DFT results

Formula & Case & Functional & Remark & Result \\
\hline
EtSH adsorbed on Si0.5Ge0.5(100)-(2×1), with one Cl on each dimer atom & coverage 0.82 per nm², intact & HSE06-D3//r²SCAN+rVV10 & not checked against measurements; one random arrangement of the alloy & adsorption energy, defined as E(adsorbate/surface) − E(surface) − E(free adsorbate) -0.27 eV \\
amorphous SiOₓ with x = 1.75 (modelled as Si40O70) & reaction Si-O + NH3 → Si-NH2 + H-O of one molecule with one Si-O bond, at one 1.63 Å bond picked for a low product, with the attacked Si bonded to 4 O, and the leaving O to 2 Si at an angle of 139° to the bond, with the molecule beside it, before it reacts & r²SCAN+rVV10 & the glass is a bond-switching model & q_Bader(attacked Si) 3.26 e; leaving O Bader charge -1.64 e; Bader charge of the nitrogen from the molecule -1.20 e; Bader charge on the transferred H atom 0.41 e \\
O2 as a molecular interstitial in a low-density model of amorphous InGaZnO4 at 5.24 g/cm³ & at a site beside a void where it rests at charge 0 as a triplet O2 molecule, with O bonded to no metal, and O bonded to no metal, Fermi level at the conduction band minimum, against O2 gas & HSE06 (relaxed in HSE06) & a learned potential made the glass; not checked against measurements, and a related check on crystals missed; without dispersion; one site in one model & E_form, charge state 0 0.05 eV \\
CHCHO/Mo(111) & - & rev-vdW-DF2 & - & shortest C–Mo bond length between adsorbate and surface 2.18 Å; shortest O–Mo bond length between adsorbate and surface 2.03 Å; d_C–H of the adsorbed species 1.10 Å; C–C bond length in the adsorbate 1.40 Å; d_C–O of the adsorbed species 1.30 Å \\
S-substitutional I in freestanding ML 2H-WS2 & - & rev-vdW-DF2 & a lower bound, as the guest's own compounds aren't counted; not checked against measurements & neutral defect formation energy under W-rich conditions, with μ_I referenced to solid I 1.58 eV; neutral defect formation energy under S-rich conditions, with μ_I referenced to solid I 2.82 eV \\
solid Ti2(OiPr)4Cl4 & molecular crystal, space group P21/c, 2 formula units per primitive cell & PBE0-D4//rev-vdW-DF2 & the same calculation in rev-vdW-DF2 missed its lab check on differences between like compounds; melting and decomposition are ignored; this method overstates metal-organics' vapor pressures, on average over tenfold; a very soft mode may overstate the entropy and pressure & log10 of the vapor pressure in Pa at -25 °C 1.5; log10 of the vapor pressure in Pa at 25 °C 4.5; log10 of the vapor pressure in Pa at 75 °C 6.7; sublimation temperature at 1 Torr vapor pressure 258 K \\
monoclinic (P21/c) Hf0.5Zr0.5O2 with Ca on 6.25% of the cation sites and W on 6.25% of the cation sites & stress-free, one quasi-random Hf14Zr14Ca2W2O64 cell & DFT-HSE06 & not checked against measurements & calculated electronic band gap (counting any defect levels) 3.99 eV \\
clean Si(001)-2×1, strained by +3.0% in its plane & reaction C (adatom) + Si (top layer) → C (top layer) + Si (adatom) (incorporation of an adatom), 2.51 nm² cell & rev-vdW-DF2//r²SCAN+rVV10 & not checked against measurements & energy of incorporation, negative when favorable -0.57 eV \\